Simulation summary

We ran DFT-LDA on a two-dimensional (2D) nanosheet of GaGeTe and found that its IP is 5.2 eV.
When a two-dimensional (2D) nanosheet of CdSeMoO6 (under an in-plane biaxial strain of +0.5%) is calculated with HSE06@PBE, the IP is 9.7 eV.
When a two-dimensional (2D) nanosheet of BiSbTe3 (under an in-plane biaxial strain of -1%) is calculated with GGA-PBEsol, the IP is 5.0 eV.
When a two-dimensional (2D) nanosheet of Al2SeS (under an in-plane biaxial strain of +2%) is calculated with revPBE (remark: doubtful), the IP is 5.9 eV.
When a sheet of As2S3 (+1% uniaxial strain in its plane, at right angles to a shortest lattice vector) is calculated with HSE06@PBE, the IP is 6.2 eV.
When a sheet of InTe is calculated with RPBE, the IP is 5.3 eV.
When a two-dimensional (2D) nanosheet of In3Ga5Se8 (under an in-plane biaxial strain of -2%) is calculated with HSE06@PBE (remark: doubtful), the IP is 6.2 eV.
We ran GGA-PBEsol on a two-dimensional (2D) nanosheet of Al6Te3SeS2 (remark: doubtful) and found that its IP is 5.4 eV.
When a sheet of Tl2O is calculated with HSE06@PBE, the IP is 5.3 eV.
When a two-dimensional (2D) nanosheet of WMoSe4 is calculated with GGA-PBE, the IP is 5.2 eV.
When a two-dimensional (2D) nanosheet of WSSe is calculated with HSE06 hybrid DFT (remark: doubtful), the IP is 5.5 eV.
We ran DFT-LDA on a two-dimensional (2D) nanosheet of MoTe2 and found that its IP is 5.1 eV.
When a two-dimensional (2D) nanosheet of SnO is calculated with GGA-PBEsol, the IP is 5.5 eV.
When a sheet of CrI3 is calculated with GGA-PBE, the IP is 5.4 eV.
We ran GGA-PBEsol on a two-dimensional (2D) nanosheet of CdCl2 (under an in-plane biaxial strain of -0.8%) and found that its IP is 7.9 eV.
We ran GGA-PBEsol on a two-dimensional (2D) nanosheet of MoSe2 (uniaxial strain of +1% parallel to the shortest primitive vector, no Poisson relaxation) and found that its IP is 5.4 eV.
When a two-dimensional (2D) nanosheet of SnBi2Te4 is calculated with DFT-LDA, the IP is 5.2 eV.
When a two-dimensional (2D) nanosheet of LiBr (under an in-plane biaxial strain of +1.6%) is calculated with GGA-PBEsol, the IP is 7.2 eV.
When a two-dimensional (2D) nanosheet of WMoS4 (under an in-plane biaxial strain of +1.5%) is calculated with HSE06 hybrid DFT, the IP is 6.3 eV.
When a two-dimensional (2D) nanosheet of InGaS2 (cell parameters taken from InGaSe2) is calculated with HSEsol (remark: doubtful), the IP is 6.8 eV.
When a two-dimensional (2D) nanosheet of In8Te4Se3S (under an in-plane biaxial strain of +1.5%) is calculated with PBE0@PBE (remark: doubtful), the IP is 6.2 eV.
When a sheet of As2Sb2SeS3Te2 is calculated with r2SCAN meta-GGA (remark: doubtful), the IP is 6.1 eV.
We ran HSE06 hybrid DFT on a two-dimensional (2D) nanosheet of MoSSe (remark: doubtful) and found that its IP is 6.4 eV.
We ran HSE06@PBE on a sheet of WMoO6 (-1.2% uniaxial strain along a shortest lattice vector) (remark: doubtful) and found that its IP is 9.3 eV.